Computed values

M-type lutetium orthotantalate, substitutional Sb on the Lu site, 1 of 4 replaced
functional: r2SCAN meta-GGA
calculated width of the largest electronic gap close to EF: 3.095 eV
calculated E_gap (HOMO-LUMO): 3.095 eV